{"compound": "PtHgCl₆", "space_group": "C2/m, monoclinic", "method": "HSE06+D3", "computed bandgap [eV]": 2.6}
{"compound": "(010) Al₂NP surface", "space_group": "Cm, monoclinic", "system": "slab thickness = 8.7 Å", "method": "HISS", "computed bandgap [eV]": 2.3}
{"compound": "ScPtNiGa", "space_group": "P-6m2", "system": "(11-20) surface, 10.4 Å film", "method": "HSE06 hybrid DFT", "computed bandgap [eV]": 0.0}
{"compound": "Mo₄CrTaC₄", "space_group": "P2/m, monoclinic", "method": "HSE06 hybrid DFT", "computed bandgap [eV]": 0.0}
{"compound": "GdBaO₃", "space_group": "R-3c, rhombohedral", "method": "HSE12s", "computed bandgap [eV]": 0.0}
{"compound": "(10-10) In₃Ir₂Sc₃ surface", "space_group": "P-62m, hexagonal", "system": "slab thickness = 6.4 Å", "method": "DFT (PBEsol)", "computed bandgap [eV]": 0.0}
{"compound": "(0001) Sn₃Cu₂ surface", "space_group": "R-3c, rhombohedral", "system": "slab thickness = 7.9 Å", "method": "HISS", "computed bandgap [eV]": 0.0}
{"compound": "Cs3RbRhO4", "space_group": "Cm", "method": "HSE06 hybrid DFT", "computed bandgap [eV]": 2.4}
{"compound": "IrNaRb₂Cl₆", "space_group": "P-3m1, trigonal", "method": "HSEsol", "computed bandgap [eV]": 3.6}
{"compound": "Ta2NbSi2", "space_group": "P4/mbm", "system": "(100) surface, 13.4 Å film", "method": "DFT (PBEsol)", "computed bandgap [eV]": 0.0}
{"compound": "(001) AgAu surface", "space_group": "Pmma, orthorhombic", "system": "slab thickness = 10.0 Å", "method": "DFT (PBEsol)", "computed bandgap [eV]": 0.0}
{"compound": "(100) Ta₈Ti surface", "space_group": "I4/mmm, tetragonal", "system": "slab thickness = 14.7 Å", "method": "r2SCAN+SOC", "computed bandgap [eV]": 0.0}
{"compound": "(001) ReTl₂Cl₂Br₄ surface", "space_group": "C2/m, monoclinic", "system": "slab thickness = 5.9 Å", "method": "HSEsol", "remark": "not the ground state", "computed bandgap [eV]": 2.4}
{"compound": "Ir2In5", "system": "(001) film, about 11 Å thick, with La for the outermost In", "method": "HISS", "computed bandgap [eV]": 0.0}
{"compound": "(001) rock-salt strontium polonide surface", "system": "slab thickness = 10.1 Å", "method": "rev-vdW-DF2", "computed bandgap [eV]": 1.8}
{"compound": "(10-10) LaLi₃As₂ surface", "space_group": "P-3m1, trigonal", "system": "slab thickness = 11.2 Å", "method": "HSE12s", "computed bandgap [eV]": 0.7}